Computed values

[r²SCAN, of the electrons alone, at long wavelengths] Ba2ZnWO6 [#225]: refractive index = 2.137, birefringence = 0.000
[PBEsol, of the electrons alone, at long wavelengths] AcF3 [#59]: refractive index = 1.746, birefringence = 0.022
[r²SCAN, of the electrons alone, at long wavelengths] ZnGeS2 [#62]: refractive index = 2.615, birefringence = 0.131
[PBEsol, of the electrons alone, at long wavelengths] KBF4 [#121]: refractive index = 1.320, birefringence = 0.014 [measured: KBF4 (Pnma): size of the birefringence 0.001; KBF4 (avogadrite, Pnma): refractive index 1.3 (at 589 nm)]
[PBEsol, of the electrons alone, at long wavelengths] zircon-type ScVO4: refractive index = 2.258, birefringence = 0.206
[r²SCAN, of the electrons alone, at long wavelengths] RbAg7S4 [#85]: refractive index = 2.760, birefringence = 0.165
[r²SCAN, of the electrons alone, at long wavelengths] K2ZnOsO6 [#225]: refractive index = 2.268, birefringence = 0.000
[r²SCAN, of the electrons alone, at long wavelengths] Na3Ga5S6 [#12]: refractive index = 2.331, birefringence = 0.159
[r²SCAN, of the electrons alone, at long wavelengths] Li3NbO4 [#63]: refractive index = 1.715, birefringence = 0.050
[r²SCAN, of the electrons alone, at long wavelengths] LiPaN2 [I41/amd]: refractive index = 2.740, birefringence = 0.042
[r²SCAN, of the electrons alone, at long wavelengths] beta-V2O5: refractive index = 2.414, birefringence = 0.660 [measured: V2O5 (Pmmn): refractive index 2.42]
[r²SCAN, of the electrons alone, at long wavelengths] ThAu2P2 [#164]: refractive index = 4.980, birefringence = 0.700